Calculated properties

At the r2SCAN meta-GGA level, intermetallic Nb2MoSn [P42/mmc] shows an a-axis resistivity at 300 K of 110 μΩ-cm and a ρ_c(300 K) of 87 μΩ-cm.